With r2SCAN+rVV10, we obtain for NiC2N2SeS [Cm] (-1.5% uniaxial strain parallel to [010]) (remark: without LO-TO splitting) a highest zone-center phonon of 2195 cm-1.
With DFT (PBEsol), we obtain for BaZnSbH [P3m1] an elastic constant C13 of 25.47 GPa, an elastic constant C33 of 58.50 GPa, an elastic constant C44 of 36.58 GPa, a Poisson's ratio (Hill average) of 0.210, a longitudinal speed of sound in a polycrystal of 3.900 km/s and a transverse speed of sound in a polycrystal of 2.363 km/s.
Calculations on Y2MoWO8 [C2] with r2SCAN meta-GGA yield a mean distance from W to its 6 nearest neighbours of 1.967 Å and a mean distance from Mo to its 6 nearest neighbours of 2.076 Å.
Calculations on Rh3P3I5F [P31m] with DFT-LDA (remark: doubtful; without LO-TO splitting) yield a highest zone-center phonon of 436 cm-1.
With PET-OMat-S+D3(BJ) (machine-learned potential), we obtain for TiSn3O8 [C222] a mean lattice thermal conductivity at 300 K of 9.929 W/(m K) and a mean lattice thermal conductivity at 300 K with a single isotope of each element of 10.04 W/(m K).
Calculations on MgAl2S4 [P-42m] with MS2 yield a formation energy of -1.33 eV/atom.
Calculations on BaCaCu2AsP [C2/m] with MACE-MPA-0 (machine-learned potential) yield a lowest optical phonon at the zone centre (negative if imaginary) of 74.28 cm⁻¹.
Calculations on ZnVGe [P4/nmm] with r2SCAN+D3(BJ)-ATM yield a formation energy of -0.17 eV/atom.